{"formula": "PdCuAl2", "sg": "Fm-3m, cubic", "xc": "RPA@r2SCAN", "formation energy from the elements [eV/atom]": -0.56}
{"formula": "Sr2Ge3Al5", "sg": "P-4m2", "xc": "HSE", "remark": "doubtful: it includes the strain energy of another functional's geometry", "formation energy from the elements [eV/atom]": -0.23}
{"formula": "SbSe2", "sg": "C2/m, monoclinic", "xc": "MS1", "remark": "doubtful: it includes the strain energy of another functional's geometry", "formation energy from the elements [eV/atom]": -0.17}
{"formula": "LaAu2Ga2", "sg": "I4/mmm, tetragonal", "xc": "SOGGA", "formation energy from the elements [eV/atom]": -0.68}
{"formula": "ordered Mg0.5Zn0.5", "sg": "Cmcm, orthorhombic", "experiment": "MgZn (phase not stated): formation enthalpy -17.6 kJ/mol", "xc": "PET-OMAD-S (machine-learned potential)", "formation energy from the elements [eV/atom]": -0.09}
{"formula": "Pt2CuAl", "sg": "Cmmm", "xc": "SCAN", "formation energy from the elements [eV/atom]": -0.83}
{"formula": "GaAl4PAs4", "sg": "Imm2, orthorhombic", "xc": "optB86b-vdW", "formation energy from the elements [eV/atom]": -0.48}
{"formula": "Mg3Cd3Zn4Sn2", "sg": "I4/mmm", "xc": "r2SCAN+rVV10", "formation energy from the elements [eV/atom]": 0.02}
{"formula": "MgZn2Se2Te", "sg": "Cm, monoclinic", "xc": "GGA-PBEsol", "formation energy from the elements [eV/atom]": -0.73}
{"formula": "ordered Ge0.125Si0.875C", "sg": "F-43m, cubic", "xc": "GGA-PBEsol", "formation energy from the elements [eV/atom]": -0.19}
{"formula": "K4SeSO6", "sg": "P3m1", "xc": "OFR2", "formation energy from the elements [eV/atom]": -1.62}
{"formula": "LaMg", "sg": "Cmcm", "experiment": "LaMg (Pm-3m): formation enthalpy -24.3 kJ/mol, or -0.126 eV/atom (298 K)", "xc": "HSE", "remark": "doubtful: it relaxed to a cell whose proportions differ from the given one's by over 8%", "formation energy from the elements [eV/atom]": 0.03}
{"formula": "Y2ZnSi2", "sg": "Immm", "xc": "DFT-LDA", "formation energy from the elements [eV/atom]": -0.70}
{"formula": "Ga4Ge2TeSe", "sg": "I-4, tetragonal", "xc": "r²SCAN", "formation energy from the elements [eV/atom]": -0.29}
{"formula": "AgBS2", "sg": "C2/c, monoclinic", "xc": "DFT-LDA", "formation energy from the elements [eV/atom]": -0.31}
{"formula": "TiSi3O8", "sg": "Pmmm", "xc": "r²SCAN", "formation energy from the elements [eV/atom]": -2.92}
{"formula": "La4SiSeS2", "sg": "P2/m, monoclinic", "xc": "GGA-PBEsol", "formation energy from the elements [eV/atom]": -1.81}
{"formula": "ScAgCuIn", "sg": "F-43m, cubic", "xc": "HSE", "remark": "doubtful: it includes the strain energy of another functional's geometry", "formation energy from the elements [eV/atom]": -0.35}
{"formula": "LaY3PSbBi2", "sg": "Pm, monoclinic", "xc": "r2SCAN+D3(BJ)", "formation energy from the elements [eV/atom]": -1.38}
{"formula": "RbLiHgF6", "sg": "P312, trigonal", "xc": "MS2", "remark": "doubtful: it includes the strain energy of another functional's geometry", "formation energy from the elements [eV/atom]": -1.74}
{"formula": "FeAsTe", "sg": "P21/c", "xc": "PET-OMat-S (machine-learned potential)", "formation energy from the elements [eV/atom]": -0.25}
{"formula": "Ge3Si2C3", "sg": "Fmm2, orthorhombic", "xc": "r²SCAN", "formation energy from the elements [eV/atom]": 0.28}
{"formula": "SrNi2Zn3", "sg": "P6/mmm", "xc": "PET-OMat-S (machine-learned potential)", "formation energy from the elements [eV/atom]": -0.25}
{"formula": "K2ThSnSe2S2", "sg": "P2/m, monoclinic", "xc": "r2SCAN+D3(BJ)-ATM", "remark": "doubtful: it includes the strain energy of another functional's geometry", "formation energy from the elements [eV/atom]": -1.56}
{"formula": "Y2LuRu2In", "sg": "I4/mmm, tetragonal", "xc": "r²SCAN", "formation energy from the elements [eV/atom]": -0.50}
{"formula": "Ca2ZnPtN", "sg": "P4/mmm", "xc": "PET-OMat-S (machine-learned potential)", "formation energy from the elements [eV/atom]": -0.63}
{"formula": "Hf2W2N3", "sg": "Imm2, orthorhombic", "xc": "MACE-MPA-0 (machine-learned potential)", "formation energy from the elements [eV/atom]": -0.88}
{"formula": "Au2In", "sg": "Cmcm, orthorhombic", "xc": "GGA-PBEsol", "formation energy from the elements [eV/atom]": -0.11}
{"formula": "HfPtZn2", "sg": "F-43m", "xc": "WC", "formation energy from the elements [eV/atom]": -0.60}
{"formula": "As2OSe2", "sg": "C2/m, monoclinic", "xc": "rSCAN", "remark": "doubtful: it includes the strain energy of another functional's geometry", "formation energy from the elements [eV/atom]": -0.40}
{"formula": "Al3Ga2NPAs3", "sg": "Cm, monoclinic", "xc": "PET-OMat-S (machine-learned potential)", "formation energy from the elements [eV/atom]": -0.40}
{"formula": "Ce2NBi", "sg": "P4/nmm, tetragonal", "xc": "GGA-PBEsol", "formation energy from the elements [eV/atom]": -1.14}